Formula, System, Functional, Remark, Result
amorphous InGaZnO4 quenched at 3 K/ps, "O atom (bonded to 1 In, 1 Ga and 1 Zn; 3.31 Å from the defect) at an O vacancy with one H 2.1 Å away (charge -1; as H on metal; the missing O was bonded to 2 In, 1 Ga and 1 Zn; the metals nearest to the vacant site are In at 1.3 Å, In at 2.1 Å, Ga at 2.3 Å, Zn at 2.7 Å and Ga at 3.4 Å)", r2SCAN meta-GGA, "such values missed their lab check; a learned potential made the glass; metals trap two of the electrons, and in HSE06 such forms are almost never as stable as charge +1", NQCC C_Q for ¹⁷O 4.26 MHz; quadrupolar asymmetry parameter ηQ 0.45
Ga2O3 with an amorphous structure, "O atom (bonded to 3 Ga at 1.84 to 2.00 Å), quenched structure 7, no defects", HSE06 on r2SCAN geometries, such values missed their lab check; a learned potential made the glass, NQCC C_Q for ¹⁷O 6.22 MHz
non-crystalline In–Ga–Zn oxide with [In]:[Ga]:[Zn] = 2:1:3, "O atom (bonded to 2 In and 2 Zn; 3.61 Å from the defect) at interstitial H (charge +1; as a hydroxyl; nearest metals Ga at 2.2 Å, Zn at 2.4 Å, Zn at 2.6 Å, Ga at 2.9 Å and In at 2.9 Å)", HSE06 on r2SCAN geometries, such values missed their lab check; a learned potential made the glass, NQCC C_Q for ¹⁷O 3.22 MHz
"indium gallium oxide (amorphous, 1 In per 2 Ga)", "O atom (bonded to 2 In and 2 Ga; 3.54 Å from the defect) at interstitial H (charge -1; as a hydroxyl; nearest metals Ga at 2.3 Å, Ga at 2.5 Å, In at 2.5 Å, Ga at 2.9 Å and In at 3.0 Å)", r2SCAN meta-GGA, "such values missed their lab check; a learned potential made the glass; metals trap two of the electrons, and in HSE06 such forms are almost never as stable as charge +1; includes a lasting rearrangement of the glass", NQCC C_Q for ¹⁷O -2.05 MHz; quadrupolar asymmetry parameter ηQ 0.58